Formula  Space group  Case  Theory  Surface energy [J/m²]
body-centered orthorhombic BeH₂  -  (110) slab  r2SCAN  0.2
PrPd2Si2  I4/mmm  (102) surface  r2SCAN  1.4
V₃CAs  Cmcm, orthorhombic  (130) slab  r2SCAN  1.4
NiMnF₆  R-3, rhombohedral  (0001) slab  r2SCAN+U  0.6
Nb12AlSiSb2  Fm-3  (311) surface  PBEsol  2.3
B1 LaN  -  (210) slab  r2SCAN+rVV10  1.1
NaSn₂P₂  R-3m, rhombohedral  (01-12) slab  r2SCAN  0.6
CaPd₂Si₂  I4/mmm, tetragonal  (104) slab  r2SCAN  1.2
Dy(OH)₂Cl  P2₁/m, monoclinic  (100) slab  r2SCAN+rVV10  0.6
perovskite KNiF₃  Pm-3m, cubic  (100) slab  r2SCAN+U  0.6
Nb₆GeSb  Pm-3, cubic  (221) slab  r2SCAN  2.0
SrH₂  Fm-3m, cubic  (331) slab  r2SCAN  0.5
WNiB2  Pnma  (001) surface, no spin  r2SCAN  2.5
HgPo  Fm-3m  (311) surface  r2SCAN+rVV10  0.4
Sn₉P₈S  I4/mmm, tetragonal  (210) slab  PBEsol  0.6
SrLa₄Ti₄O₁₅  P3c1, trigonal  (10-11) slab  r2SCAN  1.2
La₃Mg₂Ag₃Cd  Amm2, orthorhombic  (031) slab  r2SCAN  0.9